First-principles data

formula & space group & case & functional & net spin moment of the cell [μB] & largest spin moment on one atom [μB] \\
\hline
Ge3SiO8 & Cmmm & As substitutional on O (As_O) (site 3 of 3), 1 of 16 replaced & SCAN & 1 & 0.329 \\